Computed values

According to PBE+D3(BJ), a sheet of monoclinic InSe (2 layers thick) has a mean nearest-neighbour (NN) spacing of 2.684 Å, a separation of the outermost nuclei along the surface normal of 7.915 Å and an average layer spacing d_avg of 4.613 Å.
According to PBEsol, a (001) film of Ag (thickness ~10 Å, Fe replacing the outermost Ag atoms) has a mean nearest-neighbour (NN) spacing of 2.719 Å, a separation of the outermost nuclei along the surface normal of 7.574 Å and a nearest-neighbor distance between a substituted site and the rest of the film of 2.682 Å.
At the PBEsol level, the (11-20) surface of TaNbN in P3m1 (7.7 Å film) shows a mean nearest-neighbour (NN) spacing of 2.083 Å, a geometric slab thickness excluding atomic radii of 6.183 Å and a closest atom–atom distance of 2.008 Å.
At the r2SCAN level, the (100) surface of LaPd2Sb2 in P4/nmm (7.0 Å film) shows a mean nearest-neighbour (NN) spacing of 2.757 Å, a geometric slab thickness excluding atomic radii of 5.359 Å and a closest atom–atom distance of 2.550 Å.
According to LDA, Ni₂Al₅ (112̄0) in R3̄m (7.0 Å thick film) has a mean nearest-neighbour (NN) spacing of 2.406 Å, a geometric slab thickness excluding atomic radii of 5.655 Å and a closest atom–atom distance of 2.284 Å.
At the PBEsol level, TaRu₃ (111) in Pm3̄m (8.9 Å thick film) shows a mean nearest-neighbour (NN) spacing of 2.622 Å, a geometric slab thickness excluding atomic radii of 6.557 Å and a closest atom–atom distance of 2.590 Å.
At the PBE level, Sn₃C₂Ge (112̄0) in P3m1 (5.7 Å thick film) shows a mean nearest-neighbour (NN) spacing of 2.107 Å, a geometric slab thickness excluding atomic radii of 5.100 Å and a closest atom–atom distance of 1.367 Å.
According to PBEsol, Hf₂ZrCN₂ (110) in I4mm (4.5 Å thick film) has a mean nearest-neighbour (NN) spacing of 2.195 Å, a geometric slab thickness excluding atomic radii of 2.390 Å and a closest atom–atom distance of 2.119 Å.
At the PBE+D3(BJ) level, a sheet of W₂S₃Se in Pm (2 layers thick) shows a mean nearest-neighbour (NN) spacing of 2.428 Å, a separation of the outermost nuclei along the surface normal of 9.490 Å and an average layer spacing d_avg of 6.078 Å.
At the PBE+D3(BJ) level, a sheet of BiSbTe₂Se in R3m (3 layers thick) shows a mean nearest-neighbour (NN) spacing of 2.981 Å, a separation of the outermost nuclei along the surface normal of 27.01 Å and an average layer spacing d_avg of 9.844 Å.
According to PBEsol, chalcopyrite CuBS₂ (110) (7.0 Å thick film) has a mean nearest-neighbour (NN) spacing of 1.967 Å, a geometric slab thickness excluding atomic radii of 6.283 Å and a closest atom–atom distance of 1.795 Å.
According to r2SCAN, PdNiGaAs (010) in Pmn2₁ (5.6 Å thick film) has a mean nearest-neighbour (NN) spacing of 2.407 Å, a geometric slab thickness excluding atomic radii of 4.614 Å and a closest atom–atom distance of 2.328 Å.